- SiO2 film on the Si(110) substrate, O vacancy (charge 0; 0.9 Å into the amorphous SiO2 from the interface; nearest its centre are Si at 1.4 Å, Si at 1.4 Å and O at 2.4 Å) in a stack: PBEsol on HSE06 geometries (remark: atoms' shifts narrowly missed their lab check; one small model of the interface) defect-induced chemical shift of the silicon 2p binding energy (initial state, one atom, lower-valued of 2 environments at 3.3 Å from the defect centre) 0.09 eV, initial-state ΔBE(Si 2p) due to the defect (single atom, higher ΔBE of 2 site types 3.3 Å from defect center) 0.24 eV, defect-induced O 1s core-level binding-energy shift without final-state effects, for an individual atom 3.5 Å from the defect centre 0.02 eV, defect-induced O 1s XPS binding energy shift in the initial-state approximation, averaged over 2 atoms located 3.7 Å from the center of the defect 0.01 eV, defect-induced O 1s XPS binding energy shift in the initial-state approximation, averaged over 2 atoms located 3.8 Å from the center of the defect 0.02 eV, defect-induced O 1s core-level binding-energy shift without final-state effects, for an individual atom 3.9 Å from the defect centre 0.02 eV